We ran PBEsol on marcasite-type RuSb2(100) (slab thickness = 15.0 Å) and found that its work function φ is 4.62 eV.
When GeC (P-6m2) is calculated with WC, the computed band-gap energy is 0.57 eV.